[r²SCAN+rVV10] HfPdPb (P4/nmm): net magnetization = 0.00 μB/atom
[DFT (r2SCAN)] PbZrO3 (R3c): net magnetization = 0.00 μB/atom
[DFT (r2SCAN)] LaRhBi (Pnma): net magnetization = 0.00 μB/atom
[DFT (r2SCAN)] LiSi5BO12 (P2): net magnetization = 0.00 μB/atom
[DFT (r2SCAN)] BeZrTe (I4/mmm) (remark: the magnetic order is undecided): net magnetization = 0.00 μB/atom
[r²SCAN+rVV10] NaBaBi (P-62m): net magnetization = 0.00 μB/atom
[DFT (r2SCAN)] CaZnSi5As (P-3m1): net magnetization = 0.00 μB/atom
[r²SCAN+D4] ThTeI2 (C2/m): net magnetization = 0.00 μB/atom
[DFT (r2SCAN)] CaMg2Al6O12 (P-6): net magnetization = 0.00 μB/atom
[DFT (r2SCAN)] NaBaSrPt (P3m1): net magnetization = 0.00 μB/atom
[r²SCAN+U] ZnCr2O7 (C2/c): net magnetization = 0.00 μB/atom
[DFT (r2SCAN)] Er3Pt2 (I4/mcm) (remark: 4f moments left out): net magnetization = 0.00 μB/atom
[DFT (r2SCAN)] Li2MgO2 (P-3m1): net magnetization = 0.00 μB/atom
[DFT (r2SCAN)] YTcSi (P4/nmm): net magnetization = 0.08 μB/atom
[DFT (r2SCAN)] Mg(ClO4)2 (P21/c): net magnetization = 0.00 μB/atom
[r²SCAN+rVV10] Sr2SbI (R-3m): net magnetization = 0.00 μB/atom
[r²SCAN+rVV10] Ba8Ge8H3 (Pm): net magnetization = 0.00 μB/atom
[DFT (r2SCAN)] BaZnOS (P63mc): net magnetization = 0.00 μB/atom
[DFT-PBE] BaMgCu4 (P6/mmm): net magnetization = 0.00 μB/atom
[HSE06+D3] chalcopyrite CuGaSe2: net magnetization = 0.00 μB/atom
[r²SCAN+rVV10] NaAlTe2 (I4/mcm): net magnetization = 0.00 μB/atom
[DFT (r2SCAN)] BaCuB2O5 (C2) (remark: the magnetic order is undecided): net magnetization = 0.11 μB/atom
[optB86b-vdW] defect chalcopyrite HgGa2Se4 (I-4): net magnetization = 0.00 μB/atom
[DFT (r2SCAN)] BaCaSi (Pnma): net magnetization = 0.00 μB/atom